Calculated properties

[transition-state theory on HSE06-D3(BJ)//r²SCAN+rVV10 with a CCSD(T) cluster correction] (101) face of α-cristobalite SiO2 carrying 4.9 Si-CH3 per nm², etch step (*O)3Si(CH3) + HCl(g) → (*O)2SiCl(CH3) + *OH (HCl breaking the Si-O back bond), 1.63 nm² cell (remark: r2SCAN+rVV10 missed its lab check on barriers): log10 of the reaction rate per free site in s⁻¹ from the gas phase at 1 Torr and 25 °C = -24.1, log10 of the reaction rate per free site in s⁻¹ from the gas phase at 1 Torr and 250 °C = -12.8, log10 of the reaction rate per free site in s⁻¹ from the gas phase at 1 Torr and 600 °C = -6.7, base-10 logarithm of the first-order rate constant in s⁻¹ for reaction of the adsorbed reactant at 25 °C = -19.4, base-10 logarithm of the first-order rate constant in s⁻¹ for reaction of the adsorbed reactant at 250 °C = -6.1, base-10 logarithm of the first-order rate constant in s⁻¹ for reaction of the adsorbed reactant at 600 °C = 1.0